{"formula": "amorphous indium gallium oxide with an atomic In:Ga ratio of 1:1", "case": "Ga atom (with a share of the trapped electrons; neighbours O at 1.85 and 1.88 Å; H at 1.60 Å; nearest metal In at 2.57 Å; 1.27 Å from the defect) at an O vacancy with one H 2.4 Å away (charge -1; as H on metal; the missing O was bonded to 1 In and 2 Ga; the metals nearest to the vacant site are Ga at 1.3 Å, In at 1.9 Å, Ga at 2.2 Å, Ga at 3.6 Å and In at 3.6 Å)", "xc": "LAK on r²SCAN geometries", "remark": "such values missed their lab check; a learned potential made the glass; metals trap two of the electrons, and in HSE06 such forms are almost never as stable as charge +1; the sign means little, as η is near 1", "quadrupole interaction constant C_Q of the ⁷¹Ga nucleus [MHz]": -16.6, "η (EFG)": 0.86}
{"formula": "amorphous indium gallium oxide with an atomic In:Ga ratio of 1:2", "case": "Ga atom (bonded to 5 O; 3.40 Å from the defect) at an O vacancy (charge 0; the missing O was bonded to 2 In and 1 Ga; nearest metals Ga at 1.6 Å, In at 1.7 Å, In at 2.7 Å, In at 2.9 Å and Ga at 3.4 Å)", "xc": "HSE06 on r²SCAN geometries", "remark": "such values missed their lab check; a learned potential made the glass", "quadrupole interaction constant C_Q of the ⁷¹Ga nucleus [MHz]": 17.0}
{"formula": "amorphous gallium zinc oxide with an atomic Ga:Zn ratio of 5:1", "case": "Ga atom (bonded to 4 O; 2.90 Å from the defect) at an O vacancy holding two H (charge 0; as two H on metals; the missing O was bonded to 2 Ga and 1 Zn; nearest metals Ga at 1.7 Å, Ga at 1.9 Å, Zn at 2.0 Å, Ga at 3.0 Å and Ga at 3.2 Å)", "xc": "r2SCAN meta-GGA", "remark": "such values missed their lab check; a learned potential made the glass", "quadrupole interaction constant C_Q of the ⁷¹Ga nucleus [MHz]": -21.7, "η (EFG)": 0.63}
{"formula": "a-InGaZnO (In:Ga:Zn = 2:3:1)", "case": "Ga atom (bonded to 4 O; 2.26 Å from the defect) at interstitial H (charge -1; as H on metal; nearest metals Ga at 1.6 Å, Ga at 2.3 Å, Ga at 2.5 Å, Ga at 2.7 Å and Ga at 3.0 Å)", "xc": "r2SCAN meta-GGA", "remark": "such values missed their lab check; a learned potential made the glass; usually not the lowest form at this charge; the sign means little, as η is near 1", "quadrupole interaction constant C_Q of the ⁷¹Ga nucleus [MHz]": -10.0, "η (EFG)": 0.99}
{"formula": "amorphous indium gallium oxide with an atomic In:Ga ratio of 1:5", "case": "Ga atom (bonded to 4 O; 3.79 Å from the defect) at interstitial H (charge -1; as a hydroxyl; nearest metals Ga at 2.3 Å, Ga at 2.6 Å, In at 2.7 Å, Ga at 2.8 Å and Ga at 3.1 Å)", "xc": "LAK on r²SCAN geometries", "remark": "such values missed their lab check; a learned potential made the glass; metals trap two of the electrons, and in HSE06 such forms are almost never as stable as charge +1", "quadrupole interaction constant C_Q of the ⁷¹Ga nucleus [MHz]": 15.1}
{"formula": "am-Ga₂O₃", "case": "Ga atom (with a share of the trapped electrons; neighbours O at 1.95, 1.97 and 1.98 Å; nearest metal Ga at 2.47 Å; 2.58 Å from the defect) at interstitial H (charge -1; as a hydroxyl; nearest metals Ga at 2.4 Å, Ga at 2.4 Å, Ga at 2.6 Å, Ga at 2.6 Å and Ga at 2.6 Å)", "xc": "LAK on r²SCAN geometries", "remark": "such values missed their lab check; a learned potential made the glass; metals trap two of the electrons; includes a lasting rearrangement of the glass", "quadrupole interaction constant C_Q of the ⁷¹Ga nucleus [MHz]": -25.3, "η (EFG)": 0.41}
{"formula": "InGaZnO₄ quenched into the amorphous state at 3 K ps⁻¹", "case": "Ga atom (bonded to 4 O at 1.80 to 1.92 Å), defect-free, melt-quenched sample 6", "xc": "r²SCAN with semicore states", "remark": "such values missed their lab check; a learned potential made the glass", "quadrupole interaction constant C_Q of the ⁷¹Ga nucleus [MHz]": -25.3}
{"formula": "amorphous gallium zinc oxide with an atomic Ga:Zn ratio of 1:1", "case": "Ga atom (bonded to 4 O at 1.79 to 1.96 Å), defect-free, melt-quenched sample 3", "xc": "LAK on r²SCAN geometries", "remark": "such values missed their lab check; a learned potential made the glass", "quadrupole interaction constant C_Q of the ⁷¹Ga nucleus [MHz]": 23.0}
{"formula": "amorphous gallium zinc oxide with an atomic Ga:Zn ratio of 2:1", "case": "Ga atom (bonded to 4 O; 2.40 Å from the defect) at interstitial H (charge +1; as a hydroxyl; nearest metals Ga at 2.4 Å, Ga at 2.4 Å, Ga at 2.6 Å, Ga at 2.9 Å and Ga at 2.9 Å)", "xc": "HSE06 on r²SCAN geometries", "remark": "such values missed their lab check; a learned potential made the glass; includes a lasting rearrangement of the glass", "quadrupole interaction constant C_Q of the ⁷¹Ga nucleus [MHz]": -26.0}
{"formula": "amorphous gallium zinc oxide with an atomic Ga:Zn ratio of 1:5", "case": "Ga atom (bonded to 4 O; 2.98 Å from the defect) (the higher in coupling of 2 such) at interstitial H (charge -1; as H on metal; nearest metals Zn at 1.6 Å, Zn at 1.7 Å, Zn at 2.7 Å, Zn at 2.9 Å and Zn at 3.0 Å)", "xc": "LAK on r²SCAN geometries", "remark": "such values missed their lab check; a learned potential made the glass; usually not the lowest form at this charge; includes a lasting rearrangement of the glass", "quadrupole interaction constant C_Q of the ⁷¹Ga nucleus [MHz]": 11.4}
{"formula": "amorphous In-Ga-Zn oxide (In:Ga:Zn = 1:4:1)", "case": "Ga atom (bonded to 4 O; 3.64 Å from the defect) at an O vacancy holding one H (charge -1; as H on metal; the missing O was bonded to 1 In and 2 Ga; nearest metals In at 1.7 Å, Ga at 1.9 Å, Ga at 1.9 Å, Ga at 3.2 Å and Ga at 3.6 Å)", "xc": "LAK on r²SCAN geometries", "remark": "such values missed their lab check; a learned potential made the glass; metals trap two of the electrons, and in HSE06 such forms are almost never as stable as charge +1", "quadrupole interaction constant C_Q of the ⁷¹Ga nucleus [MHz]": -18.1}
{"formula": "amorphous indium gallium oxide with an atomic In:Ga ratio of 2:1", "case": "Ga atom (bonded to 5 O; to 4 O without the defect; 2.50 Å from the defect) at interstitial H (charge -1; as a hydroxyl; nearest metals Ga at 2.5 Å, In at 2.5 Å, In at 2.9 Å, In at 2.9 Å and Ga at 2.9 Å)", "xc": "r2SCAN meta-GGA", "remark": "such values missed their lab check; a learned potential made the glass; metals trap two of the electrons, and in HSE06 such forms are almost never as stable as charge +1; includes a lasting rearrangement of the glass", "quadrupole interaction constant C_Q of the ⁷¹Ga nucleus [MHz]": 11.0, "η (EFG)": 0.74}
{"formula": "amorphous indium gallium oxide with an atomic In:Ga ratio of 3:1", "case": "Ga atom (bonded to 5 O; to 6 O without the defect; 2.23 Å from the defect) at an O vacancy (charge +2; the missing O was bonded to 2 In and 2 Ga; nearest metals Ga at 2.2 Å, Ga at 2.3 Å, In at 2.3 Å, In at 2.4 Å and Ga at 3.6 Å)", "xc": "HSE06 on r²SCAN geometries", "remark": "such values missed their lab check; a learned potential made the glass", "quadrupole interaction constant C_Q of the ⁷¹Ga nucleus [MHz]": 19.5}
{"formula": "a-InGaZnO (In:Ga:Zn = 2:1:3)", "case": "Ga atom (bonded to 4 O; 2.97 Å from the defect) at an O vacancy (charge +2; the missing O was bonded to 1 Ga and 3 Zn; nearest metals Zn at 2.3 Å, Zn at 2.4 Å, Zn at 2.6 Å, Ga at 3.0 Å and Zn at 3.4 Å)", "xc": "HSE06 on r²SCAN geometries", "remark": "such values missed their lab check; a learned potential made the glass", "quadrupole interaction constant C_Q of the ⁷¹Ga nucleus [MHz]": 15.7}